Relaxed structures from a DFT study of the reaction O-GeCl3* + H2O → O-GeCl2(OH)* + HCl (co-reactant's ligand exchange; following O-H* + GeCl4 → O-GeCl3* + HCl; the grafted Ge is bonded to one O of the surface) on α-cristobalite SiO2(101) with 4.9 single silanols per nm²

They can include metastable forms, forms that only their symmetry keeps from distorting, and reference structures, such as a clean host or a free molecule. Many lattices were held, and may come from another functional. Learned potentials proposed many of the starting structures, and made any amorphous part.

A slab (3 Cl, 1 Ge, 15 H, 64 O and 32 Si atoms), relaxed in r2SCAN+rVV10 with the first 40 atoms held:
115
Lattice="12.8567 0 0 -2.0524 12.6918 0 0 0 22.5" pbc="T T F"
H 7.08 2.814 6
H 3.353 5.987 6
H -0.375 9.16 6
H 8.755 12.333 6
H 1.73 0.184 6.474
H 10.859 3.357 6.474
H 7.132 6.53 6.474
H 3.405 9.703 6.474
O 5.86 1.102 7.332
O 2.133 4.275 7.332
O 11.262 7.448 7.332
O 7.535 10.621 7.332
Si 6.589 2.542 7.355
Si 2.862 5.715 7.355
Si -0.866 8.888 7.355
Si 8.264 12.061 7.355
Si 2.254 0.295 7.843
O 9.267 0.518 7.774
Si 11.383 3.467 7.843
O 5.539 3.691 7.774
Si 7.656 6.64 7.843
O 1.812 6.864 7.774
Si 3.929 9.813 7.843
O 10.941 10.037 7.774
O 0 2.816 7.898
O 9.129 5.989 7.898
O 5.402 9.162 7.898
O 1.675 12.335 7.898
Si 5.232 0.017 8.345
O 2.383 1.84 8.29
Si 1.505 3.19 8.345
O 11.512 5.013 8.29
Si 10.634 6.363 8.345
O 7.785 8.186 8.29
Si 6.907 9.536 8.345
O 4.058 11.358 8.29
O 7.806 2.577 8.414
O 4.078 5.75 8.414
O 0.351 8.923 8.414
O 9.481 12.096 8.414
Si 10.775 11.238 8.848
Si 9.108 1.72 8.854
O 10.409 2.677 8.865
Si 5.379 4.893 8.853
O 6.682 5.848 8.865
Si 1.651 8.064 8.854
O 2.952 9.022 8.867
O -0.772 12.187 8.868
O 5.251 0.643 9.836
O 1.528 3.827 9.825
O 10.671 7.01 9.82
O 6.927 10.179 9.823
O 10.521 10.663 10.335
O 8.932 1.149 10.354
O 5.192 4.323 10.355
O 1.464 7.483 10.352
O 0.117 2.126 11.244
O 9.226 5.317 11.208
O 5.471 8.506 11.225
Si 4.611 0.402 11.297
Si 0.871 3.56 11.269
Si 9.996 6.742 11.255
Si 6.26 9.923 11.265
O 1.742 11.688 11.255
O -0.164 4.753 11.612
O 8.962 7.933 11.59
O 5.244 11.124 11.617
O 3.602 1.613 11.652
Si 9.411 1.353 11.891
Si 5.682 4.535 11.886
Si 1.932 7.679 11.891
Si 11.034 10.831 11.858
O -0.35 10.178 11.987
O 10.885 0.741 12.134
O 7.155 3.924 12.122
O 3.41 7.088 12.142
O 9.534 2.919 12.275
O 5.795 6.1 12.268
O 2.027 9.248 12.277
Si 1.167 10.61 12.308
O -1.664 12.385 12.274
O 5.768 0.392 12.422
Si 12.437 1.09 12.382
O 2.037 3.601 12.389
Si 8.702 4.298 12.363
O 11.154 6.761 12.386
Si 4.957 7.476 12.374
O 7.425 9.925 12.387
Si -0.39 5.889 12.749
Si 8.735 9.049 12.745
O 8.354 0.579 12.83
Si 3.364 2.761 12.773
O 4.64 3.752 12.845
O 0.886 6.881 12.834
O 10.011 10.04 12.831
Si 5.055 12.239 12.786
O -0.182 1.772 13.844
O 8.923 5.016 13.812
O 5.171 8.177 13.831
O 1.303 11.323 13.768
H 0.724 1.736 14.183
O 2.987 2.116 14.217
H 9.823 4.961 14.167
O -0.748 5.182 14.172
H 6.081 8.183 14.165
O 8.392 8.316 14.158
O 4.877 11.54 14.232
H 8.705 7.409 14.271
H 4.832 10.577 14.268
H -0.358 4.319 14.353
H 3.579 1.48 14.634
Ge 1.15 10.744 15.402
Cl -0.846 10.133 15.733
Cl 2.488 9.152 15.756
Cl 1.63 12.413 16.616

A slab (3 Cl, 1 Ge, 15 H, 64 O and 32 Si atoms), relaxed in r2SCAN+rVV10 with the first 40 atoms held:
115
Lattice="12.8567 0 0 -2.0524 12.6918 0 0 0 22.5" pbc="T T F"
H 7.08 2.814 6
H 3.353 5.987 6
H -0.375 9.16 6
H 8.755 12.333 6
H 1.73 0.184 6.474
H 10.859 3.357 6.474
H 7.132 6.53 6.474
H 3.405 9.703 6.474
O 5.86 1.102 7.332
O 2.133 4.275 7.332
O 11.262 7.448 7.332
O 7.535 10.621 7.332
Si 6.589 2.542 7.355
Si 2.862 5.715 7.355
Si -0.866 8.888 7.355
Si 8.264 12.061 7.355
Si 2.254 0.295 7.843
O 9.267 0.518 7.774
Si 11.383 3.467 7.843
O 5.539 3.691 7.774
Si 7.656 6.64 7.843
O 1.812 6.864 7.774
Si 3.929 9.813 7.843
O 10.941 10.037 7.774
O 0 2.816 7.898
O 9.129 5.989 7.898
O 5.402 9.162 7.898
O 1.675 12.335 7.898
Si 5.232 0.017 8.345
O 2.383 1.84 8.29
Si 1.505 3.19 8.345
O 11.512 5.013 8.29
Si 10.634 6.363 8.345
O 7.785 8.186 8.29
Si 6.907 9.536 8.345
O 4.058 11.358 8.29
O 7.806 2.577 8.414
O 4.078 5.75 8.414
O 0.351 8.923 8.414
O 9.481 12.096 8.414
Si 10.775 11.238 8.849
Si 9.108 1.72 8.854
O 10.409 2.677 8.865
Si 5.379 4.893 8.853
O 6.681 5.848 8.865
Si 1.651 8.064 8.853
O 2.952 9.022 8.867
O -0.772 12.187 8.868
O 5.252 0.644 9.836
O 1.527 3.827 9.825
O 10.672 7.011 9.819
O 6.926 10.18 9.823
O 10.525 10.662 10.336
O 8.933 1.15 10.355
O 5.192 4.321 10.354
O 1.465 7.482 10.351
O 0.117 2.127 11.247
O 9.227 5.319 11.207
O 5.472 8.508 11.227
Si 4.611 0.403 11.296
Si 0.871 3.561 11.271
Si 9.997 6.743 11.254
Si 6.262 9.924 11.266
O 1.743 11.689 11.252
O -0.163 4.755 11.615
O 8.962 7.934 11.589
O 5.246 11.126 11.619
O 3.602 1.614 11.652
Si 9.413 1.355 11.891
Si 5.684 4.534 11.885
Si 1.935 7.678 11.89
Si 11.037 10.83 11.86
O -0.347 10.18 11.992
O 10.886 0.741 12.135
O 7.157 3.923 12.121
O 3.413 7.088 12.143
O 9.536 2.921 12.274
O 5.798 6.099 12.264
O 2.031 9.248 12.275
Si 1.172 10.61 12.308
O -1.663 12.384 12.273
O 5.768 0.393 12.421
Si 12.438 1.09 12.385
O 2.038 3.604 12.389
Si 8.704 4.299 12.362
O 11.155 6.764 12.385
Si 4.96 7.475 12.374
O 7.428 9.927 12.386
Si -0.389 5.892 12.75
Si 8.737 9.05 12.744
O 8.354 0.584 12.83
Si 3.365 2.763 12.772
O 4.642 3.752 12.844
O 0.888 6.883 12.834
O 10.015 10.039 12.832
Si 5.056 12.243 12.786
O -0.181 1.769 13.847
O 8.923 5.019 13.811
O 5.179 8.171 13.832
O 1.321 11.323 13.767
H 0.726 1.734 14.184
O 2.988 2.117 14.217
H 9.823 4.963 14.167
O -0.75 5.189 14.174
H 6.09 8.178 14.162
O 8.391 8.314 14.156
O 4.881 11.547 14.235
H 8.703 7.407 14.267
H 4.833 10.585 14.274
H -0.352 4.332 14.363
H 3.581 1.483 14.634
Ge 1.225 10.749 15.405
Cl 2.593 9.179 15.745
Cl -0.752 10.102 15.784
Cl 1.698 12.434 16.601

A slab (3 Cl, 1 Ge, 15 H, 64 O and 32 Si atoms), relaxed in r2SCAN+rVV10 with the first 40 atoms held:
115
Lattice="12.8567 0 0 -2.0524 12.6918 0 0 0 22.5" pbc="T T F"
H 7.08 2.814 6
H 3.353 5.987 6
H -0.375 9.16 6
H 8.755 12.333 6
H 1.73 0.184 6.474
H 10.859 3.357 6.474
H 7.132 6.53 6.474
H 3.405 9.703 6.474
O 5.86 1.102 7.332
O 2.133 4.275 7.332
O 11.262 7.448 7.332
O 7.535 10.621 7.332
Si 6.589 2.542 7.355
Si 2.862 5.715 7.355
Si -0.866 8.888 7.355
Si 8.264 12.061 7.355
Si 2.254 0.295 7.843
O 9.267 0.518 7.774
Si 11.383 3.467 7.843
O 5.539 3.691 7.774
Si 7.656 6.64 7.843
O 1.812 6.864 7.774
Si 3.929 9.813 7.843
O 10.941 10.037 7.774
O 0 2.816 7.898
O 9.129 5.989 7.898
O 5.402 9.162 7.898
O 1.675 12.335 7.898
Si 5.232 0.017 8.345
O 2.383 1.84 8.29
Si 1.505 3.19 8.345
O 11.512 5.013 8.29
Si 10.634 6.363 8.345
O 7.785 8.186 8.29
Si 6.907 9.536 8.345
O 4.058 11.358 8.29
O 7.806 2.577 8.414
O 4.078 5.75 8.414
O 0.351 8.923 8.414
O 9.481 12.096 8.414
Si 1.647 8.064 8.849
Si 10.778 11.239 8.844
Si 9.108 1.72 8.851
O 10.409 2.677 8.865
Si 5.378 4.892 8.855
O 6.681 5.848 8.866
O 2.952 9.019 8.869
O -0.771 12.19 8.867
O 5.265 0.641 9.838
O 1.547 3.842 9.817
O 10.647 7.008 9.825
O 6.936 10.155 9.835
O 8.943 1.133 10.347
O 1.42 7.481 10.339
O 10.553 10.662 10.332
O 5.184 4.319 10.354
O 0.153 2.12 11.21
Si 4.643 0.369 11.301
Si 0.899 3.556 11.261
O 9.241 5.33 11.26
Si 10.014 6.752 11.286
O 5.492 8.497 11.28
Si 6.303 9.9 11.294
O 1.816 11.635 11.251
O -0.144 4.731 11.62
O 5.288 11.113 11.637
O 3.616 1.555 11.679
O 8.995 7.947 11.659
Si 11.098 10.843 11.842
Si 9.465 1.349 11.866
Si 5.7 4.502 11.881
Si 1.95 7.627 11.859
O 3.426 7.001 12
O -0.294 10.167 11.97
O 10.937 0.725 12.096
O 7.172 3.873 12.07
O 9.574 2.912 12.241
O -1.583 12.399 12.242
O 5.812 6.06 12.294
O 2.079 9.189 12.285
Si 1.231 10.56 12.302
O 5.807 0.363 12.426
Si 12.487 1.086 12.351
O 2.071 3.579 12.374
Si 8.707 4.271 12.371
O 11.204 6.76 12.38
Si 4.945 7.418 12.366
O 7.466 9.911 12.415
O 8.427 0.569 12.833
Si 3.384 2.728 12.776
O 4.672 3.701 12.842
Si -0.363 5.867 12.758
O 0.931 6.841 12.837
Si 8.81 9.088 12.803
O 10.071 10.098 12.831
Si 5.114 12.251 12.777
O -0.151 1.772 13.814
O 1.383 11.27 13.765
O 8.832 4.906 13.857
O 5.133 8.001 13.869
H 4.77 8.87 14.078
H 0.755 1.748 14.156
O 2.988 2.103 14.225
H 9.722 5.068 14.197
O -0.712 5.163 14.181
O 4.92 11.541 14.23
H -0.396 4.263 14.32
O 8.706 8.471 14.292
H 8.013 7.826 14.46
H 3.564 1.454 14.644
H 5.648 11.62 14.852
Ge 1.194 10.694 15.394
Cl -0.788 10.03 15.677
Cl 2.555 9.13 15.816
Cl 1.61 12.379 16.615

A slab (3 Cl, 1 Ge, 15 H, 64 O and 32 Si atoms), relaxed in r2SCAN+rVV10 with the first 40 atoms held:
115
Lattice="12.8567 0 0 -2.0524 12.6918 0 0 0 22.5" pbc="T T F"
H 7.08 2.814 6
H 3.353 5.987 6
H -0.375 9.16 6
H 8.755 12.333 6
H 1.73 0.184 6.474
H 10.859 3.357 6.474
H 7.132 6.53 6.474
H 3.405 9.703 6.474
O 5.86 1.102 7.332
O 2.133 4.275 7.332
O 11.262 7.448 7.332
O 7.535 10.621 7.332
Si 6.589 2.542 7.355
Si 2.862 5.715 7.355
Si -0.866 8.888 7.355
Si 8.264 12.061 7.355
Si 2.254 0.294 7.843
O 9.266 0.518 7.774
Si 11.383 3.467 7.843
O 5.539 3.691 7.774
Si 7.656 6.64 7.843
O 1.812 6.864 7.774
Si 3.929 9.813 7.843
O 10.942 10.037 7.774
O 0 2.816 7.898
O 9.129 5.989 7.898
O 5.402 9.162 7.898
O 1.675 12.335 7.898
Si 5.232 0.017 8.345
O 2.383 1.84 8.29
Si 1.505 3.19 8.345
O 11.512 5.013 8.29
Si 10.634 6.363 8.345
O 7.785 8.186 8.29
Si 6.907 9.536 8.345
O 4.058 11.358 8.29
O 7.806 2.577 8.414
O 4.078 5.75 8.414
O 0.351 8.923 8.414
O 9.48 12.096 8.414
Si 10.775 11.238 8.849
Si 9.108 1.719 8.854
O 10.409 2.677 8.865
Si 5.379 4.893 8.854
O 6.681 5.848 8.866
Si 1.651 8.064 8.854
O 2.952 9.023 8.867
O -0.773 12.187 8.869
O 5.252 0.645 9.835
O 1.526 3.828 9.825
O 10.67 7.012 9.819
O 6.927 10.181 9.822
O 10.525 10.661 10.336
O 8.933 1.149 10.355
O 5.192 4.321 10.354
O 1.467 7.483 10.352
O 0.114 2.132 11.25
O 9.225 5.323 11.21
O 5.472 8.511 11.227
Si 4.609 0.405 11.295
Si 0.87 3.565 11.271
Si 9.996 6.747 11.255
Si 6.261 9.928 11.265
O 1.738 11.693 11.252
O -0.161 4.761 11.615
O 8.963 7.939 11.59
O 5.245 11.129 11.618
O 3.602 1.618 11.65
Si 9.412 1.356 11.891
Si 5.684 4.536 11.885
Si 1.936 7.683 11.891
Si 11.036 10.833 11.86
O -0.348 10.183 11.995
O 10.885 0.742 12.138
O 7.157 3.924 12.122
O 3.414 7.093 12.147
O 9.537 2.923 12.27
O 5.799 6.102 12.26
O 2.03 9.253 12.274
Si 1.171 10.614 12.31
O -1.663 12.388 12.269
O 5.766 0.396 12.421
Si 12.437 1.093 12.385
O 2.038 3.607 12.389
Si 8.704 4.3 12.363
O 11.154 6.768 12.385
Si 4.962 7.477 12.374
O 7.428 9.933 12.386
Si -0.389 5.898 12.75
Si 8.735 9.055 12.745
O 8.352 0.586 12.831
Si 3.365 2.765 12.772
O 4.641 3.756 12.845
O 0.889 6.889 12.835
O 10.015 10.044 12.835
Si 5.055 12.245 12.785
O -0.181 1.767 13.849
O 8.925 5.016 13.814
O 5.186 8.171 13.832
O 1.314 11.329 13.768
H 0.728 1.734 14.184
O 2.988 2.118 14.216
H 9.826 4.961 14.167
O -0.751 5.197 14.175
H 6.099 8.177 14.159
O 8.387 8.321 14.156
O 4.875 11.549 14.233
H 8.709 7.418 14.275
H 4.843 10.586 14.274
H -0.341 4.348 14.374
H 3.581 1.484 14.633
Ge 1.231 10.758 15.409
Cl 2.605 9.189 15.73
Cl -0.739 10.11 15.815
Cl 1.725 12.442 16.599

A slab (3 Cl, 1 Ge, 17 H, 65 O and 32 Si atoms), relaxed in r2SCAN+rVV10 with the first 40 atoms held:
118
Lattice="12.8567 0 0 -2.0524 12.6918 0 0 0 25" pbc="T T F"
H 7.08 2.814 6
H 3.353 5.987 6
H -0.375 9.16 6
H 8.755 12.333 6
H 1.73 0.184 6.474
H 10.859 3.357 6.474
H 7.132 6.53 6.474
H 3.405 9.703 6.474
O 5.86 1.102 7.332
O 2.133 4.275 7.332
O 11.262 7.448 7.332
O 7.535 10.621 7.332
Si 6.589 2.542 7.355
Si 2.862 5.715 7.355
Si -0.866 8.888 7.355
Si 8.264 12.061 7.355
Si 2.254 0.294 7.843
O 9.266 0.518 7.774
Si 11.383 3.467 7.843
O 5.539 3.691 7.774
Si 7.656 6.64 7.843
O 1.812 6.864 7.774
Si 3.929 9.813 7.843
O 10.942 10.037 7.774
O 0 2.816 7.898
O 9.129 5.989 7.898
O 5.402 9.162 7.898
O 1.675 12.335 7.898
Si 5.232 0.017 8.345
O 2.383 1.84 8.29
Si 1.505 3.19 8.345
O 11.512 5.013 8.29
Si 10.634 6.363 8.345
O 7.785 8.186 8.29
Si 6.907 9.536 8.345
O 4.058 11.358 8.29
O 7.806 2.577 8.414
O 4.078 5.75 8.414
O 0.351 8.923 8.414
O 9.48 12.096 8.414
Si 9.107 1.722 8.843
Si 1.647 8.065 8.85
O 10.409 2.676 8.866
Si 5.38 4.893 8.854
O 6.68 5.852 8.865
O 2.955 9.017 8.869
Si 10.777 11.236 8.851
O -0.774 12.19 8.868
O 5.26 0.642 9.839
O 1.544 3.819 9.83
O 10.672 7.016 9.819
O 6.915 10.158 9.837
O 8.915 1.134 10.333
O 1.42 7.488 10.341
O 10.552 10.643 10.334
O 5.213 4.314 10.352
O 9.245 5.323 11.209
O 1.813 11.623 11.23
Si 4.623 0.364 11.296
O 0.149 2.12 11.26
Si 0.917 3.543 11.289
Si 10.021 6.742 11.264
O 5.516 8.494 11.315
Si 6.298 9.91 11.305
O -0.125 4.729 11.636
O 8.992 7.93 11.629
O 3.604 1.551 11.687
O 5.285 11.115 11.675
Si 9.477 1.352 11.833
Si 11.097 10.809 11.85
Si 5.722 4.499 11.881
Si 1.942 7.641 11.864
O 10.93 0.688 12.02
O 3.417 7.007 12.009
O -0.291 10.148 11.974
O 7.203 3.893 12.099
O 9.612 2.913 12.21
O -1.602 12.367 12.237
Si 8.749 4.274 12.347
O 5.819 6.063 12.284
O 2.082 9.195 12.303
Si 1.228 10.572 12.316
O 5.793 0.368 12.422
Si 12.47 1.049 12.357
O 2.091 3.574 12.399
O 11.188 6.744 12.384
Si 4.933 7.409 12.372
O 7.48 9.942 12.407
O 8.43 0.606 12.817
Si 3.404 2.718 12.803
O 4.697 3.694 12.831
Si -0.361 5.869 12.761
O 0.925 6.849 12.838
Si 8.788 9.061 12.773
O 10.077 10.035 12.835
Si 5.116 12.297 12.765
O 1.399 11.312 13.741
O -0.226 1.699 13.837
O 8.973 4.935 13.817
O 4.944 8.038 13.878
H 9.88 4.896 14.158
O -0.734 5.181 14.189
O 8.438 8.378 14.204
O 3.086 2.119 14.27
H 5.805 8.14 14.303
O 4.973 11.677 14.278
H 0.431 1.285 14.414
H -0.28 4.363 14.421
H 8.867 7.544 14.422
H 3.695 1.51 14.7
H 3.249 9.188 14.837
H 5.744 11.782 14.844
H 3.793 10.644 14.948
O 3.138 10.014 15.334
Ge 1.138 10.893 15.428
Cl -0.884 11.77 15.613
Cl 0.591 8.886 15.933
Cl 2.15 12.303 16.693

A slab (3 Cl, 1 Ge, 17 H, 65 O and 32 Si atoms), relaxed in r2SCAN+rVV10 with the first 40 atoms held:
118
Lattice="12.8567 0 0 -2.0524 12.6918 0 0 0 25" pbc="T T F"
H 7.08 2.814 6
H 3.353 5.987 6
H -0.375 9.16 6
H 8.755 12.333 6
H 1.73 0.184 6.474
H 10.859 3.357 6.474
H 7.132 6.53 6.474
H 3.405 9.703 6.474
O 5.86 1.102 7.332
O 2.133 4.275 7.332
O 11.262 7.448 7.332
O 7.535 10.621 7.332
Si 6.589 2.542 7.355
Si 2.862 5.715 7.355
Si -0.866 8.888 7.355
Si 8.264 12.061 7.355
Si 2.254 0.294 7.843
O 9.266 0.518 7.774
Si 11.383 3.467 7.843
O 5.539 3.691 7.774
Si 7.656 6.64 7.843
O 1.812 6.864 7.774
Si 3.929 9.813 7.843
O 10.942 10.037 7.774
O 0 2.816 7.898
O 9.129 5.989 7.898
O 5.402 9.162 7.898
O 1.675 12.335 7.898
Si 5.232 0.017 8.345
O 2.383 1.84 8.29
Si 1.505 3.19 8.345
O 11.512 5.013 8.29
Si 10.634 6.363 8.345
O 7.785 8.186 8.29
Si 6.907 9.536 8.345
O 4.058 11.358 8.29
O 7.806 2.577 8.414
O 4.078 5.75 8.414
O 0.351 8.923 8.414
O 9.48 12.096 8.414
Si 9.111 1.722 8.848
Si 1.649 8.066 8.846
O 10.41 2.679 8.864
Si 5.38 4.892 8.853
O 6.679 5.852 8.864
O 2.953 9.02 8.87
Si 10.776 11.237 8.851
O -0.771 12.186 8.869
O 5.234 0.615 9.846
O 1.55 3.833 9.822
O 10.69 7.019 9.814
O 6.888 10.173 9.836
O 8.953 1.145 10.346
O 1.433 7.473 10.332
O 10.536 10.658 10.34
O 5.208 4.311 10.35
O 0.217 2.059 11.211
O 9.245 5.319 11.177
Si 4.643 0.385 11.331
Si 0.919 3.517 11.269
Si 10.032 6.73 11.252
O 5.52 8.507 11.325
Si 6.307 9.925 11.322
O 1.827 11.644 11.378
O -0.166 4.66 11.627
O 9.009 7.921 11.609
O 3.62 1.58 11.69
O 5.296 11.106 11.766
Si 9.496 1.373 11.857
Si 5.731 4.5 11.874
Si 1.951 7.6 11.855
O -0.288 10.135 11.932
Si 11.095 10.794 11.852
O 3.437 6.992 12.012
O 10.959 0.732 12.072
O 7.207 3.885 12.078
O 9.627 2.938 12.227
Si 8.747 4.287 12.332
O 5.852 6.068 12.26
O 2.074 9.152 12.313
O -1.599 12.341 12.288
O 5.847 0.436 12.404
Si 12.511 1.052 12.359
O 2.081 3.577 12.389
O 11.2 6.716 12.372
Si 4.954 7.401 12.361
O 7.518 9.939 12.387
Si 1.213 10.525 12.366
Si -0.365 5.816 12.744
O 8.452 0.629 12.827
Si 3.409 2.747 12.803
O 4.693 3.731 12.839
O 0.941 6.77 12.8
Si 8.801 9.035 12.767
O 10.1 9.999 12.847
Si 5.136 12.326 12.825
O -0.137 1.756 13.813
O 8.953 5.003 13.783
O 4.984 8.003 13.886
O 1.28 11.092 13.891
H 0.743 1.67 14.208
H 9.839 4.922 14.165
O -0.723 5.145 14.183
O 8.44 8.315 14.176
O 3.071 2.135 14.263
H 8.756 7.413 14.309
H 5.858 8.127 14.284
H -0.345 4.278 14.372
O 5.011 11.85 14.372
H 4.455 11.084 14.648
H 3.811 1.808 14.8
H 3.741 9.057 14.771
H 6.435 0.499 15.256
O 3.472 9.864 15.258
Ge 1.752 10.228 15.341
Cl 0.602 8.472 15.589
Cl 5.911 1.585 15.803
Cl 1.496 11.559 16.942

A slab (3 Cl, 1 Ge, 17 H, 65 O and 32 Si atoms), relaxed in r2SCAN+rVV10 with the first 40 atoms held:
118
Lattice="12.8567 0 0 -2.0524 12.6918 0 0 0 25" pbc="T T F"
H 7.08 2.814 6
H 3.353 5.987 6
H -0.375 9.16 6
H 8.755 12.333 6
H 1.73 0.184 6.474
H 10.859 3.357 6.474
H 7.132 6.53 6.474
H 3.405 9.703 6.474
O 5.86 1.102 7.332
O 2.133 4.275 7.332
O 11.262 7.448 7.332
O 7.535 10.621 7.332
Si 6.589 2.542 7.355
Si 2.862 5.715 7.355
Si -0.866 8.888 7.355
Si 8.264 12.061 7.355
Si 2.254 0.294 7.843
O 9.266 0.518 7.774
Si 11.383 3.467 7.843
O 5.539 3.691 7.774
Si 7.656 6.64 7.843
O 1.812 6.864 7.774
Si 3.929 9.813 7.843
O 10.942 10.037 7.774
O 0 2.816 7.898
O 9.129 5.989 7.898
O 5.402 9.162 7.898
O 1.675 12.335 7.898
Si 5.232 0.017 8.345
O 2.383 1.84 8.29
Si 1.505 3.19 8.345
O 11.512 5.013 8.29
Si 10.634 6.363 8.345
O 7.785 8.186 8.29
Si 6.907 9.536 8.345
O 4.058 11.358 8.29
O 7.806 2.577 8.414
O 4.078 5.75 8.414
O 0.351 8.923 8.414
O 9.48 12.096 8.414
Si 10.774 11.238 8.847
Si 9.109 1.72 8.854
O 10.409 2.677 8.865
Si 5.379 4.893 8.856
O 6.681 5.849 8.865
Si 1.651 8.065 8.853
O 2.953 9.022 8.868
O -0.771 12.185 8.87
O 5.235 0.627 9.84
O 1.538 3.83 9.823
O 10.678 7.012 9.819
O 6.923 10.184 9.824
O 10.51 10.662 10.331
O 8.945 1.149 10.357
O 5.199 4.327 10.359
O 1.458 7.489 10.351
O 0.167 2.097 11.236
O 9.24 5.309 11.2
O 5.489 8.497 11.224
Si 4.615 0.411 11.314
Si 0.895 3.545 11.271
Si 10.012 6.732 11.254
Si 6.277 9.911 11.273
O 1.784 11.678 11.351
O -0.171 4.714 11.612
O 8.975 7.918 11.598
O 3.609 1.62 11.659
O 5.257 11.104 11.657
Si 11.048 10.812 11.846
Si 9.452 1.358 11.885
Si 5.691 4.532 11.891
Si 1.939 7.656 11.889
O -0.336 10.157 11.937
O 10.924 0.748 12.126
O 7.167 3.921 12.12
O 3.424 7.07 12.106
O 9.552 2.92 12.279
O 5.812 6.098 12.279
O 2.029 9.216 12.318
O -1.639 12.359 12.28
O 5.82 0.445 12.394
Si 12.482 1.076 12.382
O 2.054 3.606 12.393
Si 8.714 4.296 12.359
O 11.172 6.744 12.381
Si 4.962 7.467 12.368
O 7.447 9.916 12.389
Si 1.163 10.576 12.354
Si -0.38 5.856 12.744
O 8.41 0.566 12.834
Si 3.374 2.757 12.802
O 0.911 6.826 12.821
Si 8.754 9.036 12.751
O 10.033 10.025 12.829
Si 5.083 12.273 12.763
O 4.652 3.753 12.85
O -0.129 1.759 13.841
O 8.938 5.019 13.807
O 5.144 8.182 13.823
O 1.227 11.231 13.845
H 0.777 1.704 14.185
O 3.021 2.102 14.232
H 9.843 4.969 14.152
O -0.751 5.159 14.169
H 6.044 8.177 14.179
O 8.412 8.305 14.164
O 4.835 11.639 14.248
H 8.705 7.39 14.266
H 4.764 10.679 14.319
H -0.358 4.297 14.354
H 3.681 1.517 14.672
H 3.452 12.643 15.063
Cl -0.498 8.961 15.221
Ge 0.788 10.637 15.424
O 4.805 0.489 15.478
H 5.159 0.767 16.328
Cl 2.53 10.004 16.453
Cl -0.246 12.158 16.459

A slab (3 Cl, 1 Ge, 17 H, 65 O and 32 Si atoms), relaxed in r2SCAN+rVV10 with the first 40 atoms held:
118
Lattice="12.8567 0 0 -2.0524 12.6918 0 0 0 25" pbc="T T F"
H 7.08 2.814 6
H 3.353 5.987 6
H -0.375 9.16 6
H 8.755 12.333 6
H 1.73 0.184 6.474
H 10.859 3.357 6.474
H 7.132 6.53 6.474
H 3.405 9.703 6.474
O 5.86 1.102 7.332
O 2.133 4.275 7.332
O 11.262 7.448 7.332
O 7.535 10.621 7.332
Si 6.589 2.542 7.355
Si 2.862 5.715 7.355
Si -0.866 8.888 7.355
Si 8.264 12.061 7.355
Si 2.254 0.294 7.843
O 9.266 0.518 7.774
Si 11.383 3.467 7.843
O 5.539 3.691 7.774
Si 7.656 6.64 7.843
O 1.812 6.864 7.774
Si 3.929 9.813 7.843
O 10.942 10.037 7.774
O 0 2.816 7.898
O 9.129 5.989 7.898
O 5.402 9.162 7.898
O 1.675 12.335 7.898
Si 5.232 0.017 8.345
O 2.383 1.84 8.29
Si 1.505 3.19 8.345
O 11.512 5.013 8.29
Si 10.634 6.363 8.345
O 7.785 8.186 8.29
Si 6.907 9.536 8.345
O 4.058 11.358 8.29
O 7.806 2.577 8.414
O 4.078 5.75 8.414
O 0.351 8.923 8.414
O 9.48 12.096 8.414
Si 9.099 1.721 8.842
O 10.412 2.664 8.87
Si 5.384 4.893 8.851
O 6.682 5.853 8.865
Si 1.652 8.064 8.856
O 2.953 9.022 8.867
Si 10.776 11.238 8.853
O -0.773 12.19 8.869
O 5.26 0.644 9.837
O 1.516 3.792 9.844
O 10.683 7.013 9.817
O 6.944 10.186 9.819
O 8.815 1.159 10.325
O 10.549 10.675 10.35
O 5.24 4.31 10.351
O 1.476 7.476 10.353
O 9.387 5.218 11.213
O 5.547 8.448 11.192
Si 4.666 0.371 11.312
Si 0.942 3.536 11.331
Si 10.071 6.688 11.268
Si 6.308 9.876 11.264
O 1.812 11.652 11.261
O 0.212 2.088 11.372
O 8.98 7.82 11.639
O 3.653 1.559 11.72
O -0.099 4.709 11.709
O 5.266 11.042 11.653
O 10.89 0.609 11.815
Si 9.415 1.268 11.815
Si 5.786 4.507 11.866
Si 1.99 7.65 11.883
Si 11.072 10.794 11.876
O -0.297 10.176 11.981
O 7.267 3.899 12.08
O 3.475 7.054 12.085
Si 12.364 1.001 12.344
O 9.615 2.803 12.306
O 5.878 6.067 12.266
Si 5.019 7.432 12.346
O 2.082 9.217 12.282
Si 1.226 10.58 12.316
O 5.847 0.361 12.413
O 2.163 3.607 12.39
Si 8.821 4.219 12.364
O 11.243 6.755 12.373
O 7.488 9.874 12.369
O -1.675 12.337 12.366
O 8.438 0.48 12.824
Si 3.472 2.753 12.799
O 4.771 3.711 12.834
Si -0.322 5.881 12.818
Si 8.777 8.98 12.754
O 10.074 9.945 12.822
Si 5.105 12.178 12.8
O 0.977 6.851 12.853
O 9.045 4.919 13.818
O 5.211 8.144 13.8
O 1.37 11.29 13.776
O 12.266 1.594 13.868
H 11.471 2.114 14.036
H 9.962 4.962 14.138
H 6.114 8.144 14.152
O 8.409 8.3 14.187
O 3.157 2.206 14.296
O -0.72 5.265 14.253
H 4.83 10.558 14.316
O 4.921 11.517 14.262
H 8.764 7.421 14.36
H 3.707 1.523 14.695
H -0.084 4.659 14.73
H 0.486 2.654 15.001
H 1.756 3.415 15.316
O 0.799 3.463 15.441
Ge 1.261 10.721 15.417
Cl 2.679 9.197 15.774
Cl -0.693 9.998 15.769
Cl 1.668 12.417 16.619
